Simulation summary

crystal  space group  system  theory  remark  result
Ca2TeF2  P-3m1  -1.5% biaxial strain in the (11-20) plane  DD-r2SCANH  -  calculated band gap 3.3 eV
Co2Pt3  R-3m  -  r2SCAN  -  density of states within about 0.2 eV of the Fermi level 0.993 states/eV per atom; spin polarisation near the Fermi level -41.62 %; largest spin moment on one atom 2.069 μB
Ru3Rh2Co7  P3m1  -  PET-OMat-S (machine-learned potential)  -  lowest optical phonon at the zone centre (negative if imaginary) 38.00 cm⁻¹
CoPdGe2Si2  R-3m  -  MACE-MPA-0 (machine-learned potential)  -  volume 16 Å³/atom
Rh (rhodium)  -  +2% biaxial strain parallel to (110)  LDA  -  density of states within about 0.2 eV of the Fermi level 1.404 states/eV per atom; mean Fermi velocity 5.739 10⁵ m/s
ZrSn3Se8  P-3m1  -  r2SCAN+D3(BJ)  -  volume 26 Å³/atom
Zn$_{12}$Cr  Im-3, cubic  -  optB88-vdW  not the ground state  magnetic moment 0.2 μB/atom
CaPAsO$_6$  P312, trigonal  in the CaSbAsO$_6$ lattice  HSE06  -  electron effective mass 0.45 m_e